{"compound": "wurtzite AlN with Mg on 25% of the cation sites and Ta on 12.5% of the cation sites", "system": "(0001) film at +3% biaxial strain, one quasi-random Al30Mg12Ta6N48 cell", "method": "r²SCAN+rVV10", "remark": "this method missed its lab check", "ion-clamped dielectric constant perpendicular to c": 4.82, "electronic contribution-only relative permittivity ε∞,33, 3 ∥ c": 5.21}
{"compound": "Si-doped wurtzite Al₀.₇₅Sc₀.₂₅N with Si on 12.5% of cation sites and charge-compensating vacancies on 4.17% of cation sites", "system": "fully relaxed, single Al₂₈Sc₁₂Si₆N₄₈ SQS", "method": "DFT-LDA", "remark": "the same calculation in r2SCAN+rVV10 missed its lab check", "ion-clamped dielectric constant perpendicular to c": 5.22, "electronic contribution-only relative permittivity ε∞,33, 3 ∥ c": 5.45}
{"compound": "lanthanum-doped wurtzite Al₀.₆₇Sc₀.₃₃N (2.08% of cation sites)", "system": "fully relaxed, single Al₃₁Sc₁₆LaN₄₈ SQS", "method": "DFT-LDA", "remark": "the same calculation in r2SCAN+rVV10 missed its lab check", "ion-clamped dielectric constant perpendicular to c": 5.53, "electronic contribution-only relative permittivity ε∞,33, 3 ∥ c": 5.77}
{"compound": "wurtzite AlN co-doped with Mg (8.33% of cation sites) and Zr (8.33% of cation sites)", "system": "fully relaxed, single Al₄₀Mg₄Zr₄N₄₈ SQS", "method": "r²SCAN+rVV10", "remark": "this method missed its lab check", "ion-clamped dielectric constant perpendicular to c": 4.57, "electronic contribution-only relative permittivity ε∞,33, 3 ∥ c": 4.82}